{"formula": "InC₁₂", "case": "freestanding sheet", "xc": "SevenNet-l3i5 (machine-learned potential)", "formation energy [eV/atom]": 0.0}
{"formula": "V₄Ru₄Zn₃Cu", "sg": "I4mm, tetragonal", "xc": "DFT-PBEsol", "volume [Å³/atom]": 13}
{"formula": "Ti₅Rh₃", "sg": "Im3̄m, cubic", "xc": "DFT-r2SCAN", "density of states within about 0.2 eV of the Fermi level [states/eV per atom]": 1.123, "shear modulus (Hill average) [GPa]": 46.04, "Young's modulus (Hill average) [GPa]": 127.3, "elastic constant C11 [GPa]": 235.8, "elastic constant C12 [GPa]": 153.2, "elastic constant C44 [GPa]": 49.49}
{"formula": "ordered SrZr₀.₅Ti₀.₅O₃", "sg": "P4/mmm, tetragonal", "xc": "DD-r2SCANH", "calculated smallest direct gap [eV]": 4.193, "median energy of the optical transitions [eV]": 9.617}